Simulation summary

Formula  Symmetry  Method  Remark  Result
Ga2OSe2  Cm, No. 8  r2SCAN+rVV10  -  mean electron effective mass 0.18 m_e
ClNSW  C2, No. 5  r2SCAN+rVV10  -  volume 19.0 Å³/atom
LiPdSn4  I4/mcm  DFT (r2SCAN)  -  density 7.40 g/cm³; energy above competing phases 55 meV/atom; cohesive energy 3.36 eV/atom; states at Fermi level 0.35 per eV per atom
CdSe3Si  I-42d, No. 122  r2SCAN with independent particles and HSE06's gap, where absorption reaches 1 per μm  by direct transitions alone, 0.24 eV above the indirect gap  photon energy at which absorption reaches 1 per μm 2.92 eV